{"compound": "CrIrO4 (chromium iridium oxide)", "space_group": "Cmmm, no. 65", "method": "HSE", "theoretical band gap [eV]": 0.0}